crystal	system	functional	shortest Zn-Zn distance within the cluster [Å]	shortest distance to a surface C atom [Å]	net Bader charge on the cluster [e]	net Hirshfeld spin moment on the cluster [μB]	adhesion energy against the free cluster frozen in this shape (positive if bound) [eV]
4-atom Zn cluster on the bare TaC(100) surface	minimum-energy surface-parallel geometry	r2SCAN+rVV10	2.56	2.10	0.26	0.0	5.15